Computed values

orthorhombic intermetallic Sc$_{3}$Ti$_{3}$In$_{2}$ (space group Amm2) / PET-OMat-S (machine-learned potential) (remark: without LO-TO splitting) / ω$_{max}$(Γ) 250 cm-1
hexagonal intermetallic Zr$_{3}$RhCu$_{2}$Al$_{3}$ (space group P$\bar{6}$2m) / HSE12s+SOC / density of states N(E) averaged over approximately E$_{F}$ ± 0.2 eV 0.531 states/eV per atom
tetragonal intermetallic Ti$_{3}$Au (space group I4/mmm) / HISS / calculated E$_{gap}$ 0.00 eV [measured: Ti3Au (A15, Pm-3n): band gap 0 eV (a metal, no gap)]
cubic Ca$_{3}$PBr$_{3}$ (space group Pm$\bar{3}$m) / DFT-PBEsol / electron band mass 0.39 m_0
orthorhombic PbSnSSe (space group Pmm2) / DFT-PBEsol / bulk modulus B 47 GPa
orthorhombic magnesium antimonide MgSb$_{2}$ (space group Immm) / DFT (LDA) / calculated E$_{gap}$ 0.00 eV
monoclinic Au$_{2}$HgSiSSe$_{3}$ (space group Cm) / PET-MAD-S 1.6 (machine-learned potential) / wavenumber of the lowest-lying optical phonon at the Brillouin zone centre (negative if imaginary) 21.82 cm-1
YRh2NiB (space group P4/mmm), +2% uniaxial strain along [100], other dimensions held / DFT (r2SCAN) / density of states N(E) averaged over approximately E$_{F}$ ± 0.2 eV 0.062 states/eV per atom / elastic strain energy 5.669 meV per atom / tension-positive uniaxial stress 6.363 GPa
W (space group Pm-3n), +1.2% biaxial strain in the (110) plane / rMS-RPBEl / density of states N(E) averaged over approximately E$_{F}$ ± 0.2 eV 0.307 states/eV per atom
trigonal In$_{2}$Al$_{4}$P$_{5}$As (space group P3m1), using the Ga$_{2}$Al$_{4}$P$_{5}$As cell parameters / DFT-PBEsol (remark: without LO-TO splitting) / ω$_{max}$(Γ) 497 cm-1
monoclinic W$_{3}$Te$_{5}$Se (space group Cm) / optB88-vdW / cell volume per atom 26.4 Å3/atom
orthorhombic ordered In$_{0.75}$Al$_{0.25}$P$_{0.25}$As$_{0.75}$ (space group Pmm2) / DFT (r2SCAN) / cell volume per atom 26.3 Å3/atom
tetragonal Rb$_{2}$MoCl$_{4}$Br$_{2}$ (space group I4/mmm) / PET-OMat-S (machine-learned potential) / bulk modulus B 10 GPa
cubic lithium copper silicide LiCu$_{2}$Si (space group Fm$\bar{3}$m) / DFT (r2SCAN) / resistivity ρ at 300 K 5.4 μΩ·cm
tetragonal titanium vanadium cobalt arsenide TiVCo$_{2}$As$_{2}$ (space group P$\bar{4}$m2) / PET-OMat-S (machine-learned potential) / formation energy per atom -0.61 eV atom⁻¹
orthorhombic cobalt hafnium niobium silicide Co$_{4}$HfNbSi$_{4}$ (space group Cmmm), uniaxially strained by +2.4% along [100], zero transverse strain / hybrid DFT (HSE06) (remark: without LO-TO splitting) / ω$_{max}$(Γ) 528 cm-1